Simulation summary

Task: estimate the DFT-r2SCAN result for VCu (P4/nmm) (at 16 GPa).
Answer: volume per atom 11.6 Å3/atom

Q: What does r²SCAN+D3(BJ) give for CsAlBiH (P3m1)?
A: The volume per atom is 29.8 Å3/atom.